1. decomposition of adsorbed cyclo[CH2CH2CH2CHCH2CH2CHCH] to adsorbed 1,5-cyclooctadiene and adsorbed H on Rh(100), cod: 1,5-cyclooctadiene: RPBE//rev-vdW-DF2 forward activation barrier from the adsorbed reactant 0.45 eV
2. N vacancy with added H near the Al2O3/Al0.25Ga0.75N(0001) interface, 1.5 Å deep in Al0.25Ga0.75N, interface 1, Ga-face (0001) Al0.25Ga0.75N/Al2O3: HSE06 (remark: one site in one model; the defect moves or rebonds away from this site; includes a wider rearrangement of the stack; an unsure charge correction; the passivant doesn't stay bonded at the defect; its depth differs with its charge; not checked against measurements) hydrogen binding energy relative to the interstitial 5.0 Å inside Al0.25Ga0.75N, with the Fermi level at the valence band maximum of Al0.25Ga0.75N (positive if bound) 0.18 eV, energy gained by moving H from an interstitial site 5.0 Å into Al0.25Ga0.75N to the bound site, E_F at the gap centre of Al0.25Ga0.75N 0.18 eV
3. a-SiO2 with 4.1 surface OH sites per nm², band of the Si-O stretch of OH bonded to Si (mixed with the bend of OH bonded to Si; motion of the slab's own bonds; the higher in wavenumber of 2 such; 2 modes per cell) at the reacting site after the step O-H* + Si(nPr)(OMe)3 → O-Si(OMe)3* + C3H8, A_cell = 1.5 nm²: rev-vdW-DF2 (remark: one small patch, and a learned potential made the glass; the product may have lower forms) average length of the bonds undergoing the stretching vibration 1.620 angstrom
4. ZrHfO4 in #7, W_Hf–Al_Hf pair, polar orthorhombic phase, Hf and Zr in alternate (001) planes, charge 0, spin 1/2, about C1 symmetry, nucleus: Zr with 7 O at 2.01 to 2.35 Å, 3.46 Å from the atom with the most spin: HSE06 net spin within the atom's Voronoi cell 0.003 electrons, site-projected net spin of s character (PAW sphere) 0.002 electrons, integrated d spin density inside the atomic PAW sphere 0.002 electrons
5. Sc at a Σ = 7 (321)[-111] symmetric tilt boundary in BCC Mo, one solute per 0.93 nm² of boundary area: RPBE (remark: only its sign in r2SCAN was checked against measurements) ΔW_sep per solute atom (Rice-Wang), as-cleaved solute site, negative for embrittlement -0.22 eV
6. wurtzite AlN, Zn_Al–Ti_Al pair, charge -1, spin 1/2, about Cs symmetry, nucleus: Al with 4 N at 1.87 to 1.91 Å, 3.19 Å from the atom with the most spin, mean of 2 alike: HSE06 e²qQ/h of ²⁷Al -2.85 MHz, asymmetry parameter of the electric-field-gradient (EFG) tensor 0.89, net spin within the atom's Voronoi cell 0.006 electrons, site-projected net spin of s character (PAW sphere) 0.001 electrons, p-orbital spin population in the atom's PAW sphere 0.002 electrons, integrated d spin density inside the atomic PAW sphere 0.001 electrons
7. rearranged form of amorphous HfO2 with F, then modified (added HF: 5.0 per nm²), recoil ejection of H from the surface, H atom 2.36 Å below the topmost atom, with 1 H-F bond to the surface, 6.498 eV recoil along the outward surface normal, 1.19 nm² cell, 0 K, single trajectory: r²SCAN molecular dynamics (remark: a learned potential made the glass) maximum restoring force on the H atom 4.80 eV/Å, outward normal displacement of H at peak force 0.98 angstrom, angle between the flight direction and the surface normal as the H comes clear 38 degrees, surface-parallel component of the H kinetic energy at escape 0.09 eV, slab kinetic energy as the H atom clears the surface 0.69 eV, maximum atomic displacement in the slab as the H atom clears the surface 0.25 angstrom
8. α-Al2O3, N_i, total magnetic moment 0 μB for q = +3 and 1 μB for q = +2: HSE06 (remark: the same atoms are lower as another defect; such values missed their lab check) Franck–Condon shift d_FC in charge state +3, from the geometry of charge state +2 2.31 eV, Huang-Rhys parameter for charge state +3, from the relaxed geometry of charge state +2 30, effective harmonic phonon energy of the q = +3 potential energy curve in the +3/+2 configuration coordinate diagram 73 meV, Franck–Condon shift d_FC in charge state +2, from the geometry of charge state +3 5.70 eV, Huang-Rhys parameter for charge state +2, from the relaxed geometry of charge state +3 120, effective harmonic phonon energy of the q = +2 potential energy curve in the +3/+2 configuration coordinate diagram 47 meV
9. Si–Si backbond rupture by NH2O⁻ in an aqueous medium at a Si(111) site modeled as a Si(OH)-Si corner of a Si10 cage with H termination, 3 additional explicit water molecules, 1 M etchant, associative mechanism: r²SCAN-D4/SMD//B3LYP-D4 (remark: this method missed its lab check) Gibbs free energy of activation ΔG‡ at 25 °C for the greatest climb from the reactants or any previously reached minimum 48.8 kJ/mol, log10 of the Eyring rate constant per bond (s⁻¹) at 25 °C and 1 M etchant 4.2
10. diffusion of the Si vacancy along the (103)[010] symmetric tilt grain boundary in C11b MoSi2: PBEsol (remark: not checked against measurements) migration barrier in the easiest direction minus the bulk's, plus the segregation energy -1.05 eV
11. diamond cubic Si, Si_i, net magnetization 1 μB (q = +1), 0 μB (q = 0), metastable geometry for q = +1: HSE06 (remark: one charge is never the lowest (negative U); one vibration describes it poorly; such barriers missed their lab check, and real ones can be far lower) ΔE_b for e⁻ capture (Marcus), initial charge state +1 0.11 eV, E_b (Marcus), hole capture, q = 0 0.00 eV
12. Ti2AlC in P63/mmc, interstitial Cl, most stable site, Cl next to 2 Ti and 3 Al, Cl taken from HCl with release of H2: r²SCAN+rVV10 on rescaled r²SCAN geometries (remark: not checked against measurements) solution energy E_sol excluding zero-point energy 1.50 eV, E_sol incl. r2SCAN ZPE 1.51 eV
13. adsorbed COOH on chd-precovered (1.3 nm⁻²) Ru(0001), 1.59 nm² cell, chd: 1,3-cyclohexadiene: r²SCAN+rVV10//rev-vdW-DF2 (remark: the same calculation in rev-vdW-DF2 missed its lab check on clean surfaces; the search may have missed a lower arrangement of the layer; the clean surface's cell may differ in width) ΔE_ads relative to the clean surface (positive = weaker adsorption) -0.02 eV
14. gallium zinc oxide (amorphous, 5 Ga per 1 Zn), Ga atom (bonded to 4 O; 3.10 Å from the defect) at an O vacancy holding one H (charge +1; as H on metal; the missing O was bonded to 3 Ga; nearest metals Ga at 1.8 Å, Ga at 2.1 Å, Ga at 2.9 Å, Ga at 3.1 Å and Ga at 3.7 Å): r2SCAN (remark: such values missed their lab check; a learned potential made the glass; includes a lasting rearrangement of the glass) ⁷¹Ga C_Q 14.3 MHz, EFG tensor asymmetry 0.56
15. C in Fd-3m, Be on C's site next to Si on C's site, charge -1, spin 1/2, about C3v symmetry, nucleus: C with 4 C at 1.54 to 1.56 Å, 4.23 Å from the atom with the most spin, mean of 3 alike: HSE06 ¹³C isotropic hyperfine parameter a_iso 7.65 MHz, ¹³C anisotropic hyperfine parameter b (A∥ = a + 2b) 0.63 MHz, net spin within the atom's Voronoi cell 0.004 electrons, site-projected net spin of s character (PAW sphere) 0.001 electrons, p-orbital spin population in the atom's PAW sphere 0.002 electrons
16. Ge(111):H (1 H per top Ge), etch step (*Ge)GeH2Cl + HCl(g) → *GeH + GeH2Cl2(g) (HCl breaking the last Ge-Ge back bond), 1.25 nm² slab model: RPBE//r²SCAN+rVV10 (remark: r2SCAN+rVV10 missed its lab check on barriers) activation barrier relative to the adsorbed reactants 1.90 eV, transition-state energy relative to the separated reactants 1.90 eV, reverse barrier height measured from the adsorbed product state 2.09 eV
17. InGaZnO4 in the amorphous state, Zn atom (bonded to 4 O; 2.55 Å from the defect) at an O vacancy with one H 2.2 Å away (charge -1; as H on metal; the missing O was bonded to 1 In, 1 Ga and 1 Zn; the metals nearest to the vacant site are In at 1.6 Å, Ga at 1.7 Å, Zn at 2.5 Å, Zn at 2.7 Å and Ga at 3.7 Å): LAK on r²SCAN geometries (remark: such values missed their lab check; a learned potential made the glass; metals trap two of the electrons, and in HSE06 such forms are almost never as stable as charge +1) ⁶⁷Zn NMR quadrupolar coupling parameter C_Q 35.1 MHz
18. ZnSe(111) slab in #216, stepped cleavage, slab 19.6 Å thick, in-plane lattice vectors of 8.02 and 8.02 Å at 60° to each other: r2SCAN (remark: may depend on the slab's thickness; on a k-mesh that may miss the band edges) theoretical energy gap of the slab with surface states taken into account 1.15 eV
19. (10-10) surface of β-Si3N4 bearing 4.5 NH2 and 4.5 NH per square nanometer, band of the symmetric N-H stretch of NH2 bonded to Si (2 modes per cell) at the reacting site after the step N-H* + HfCl4 → N-HfCl3* + HCl, A_cell = 1.3 nm²: r²SCAN+rVV10 (remark: not checked against measurements; the product may have lower forms) IR intensity per cell with the field normal to the surface 17 km/mol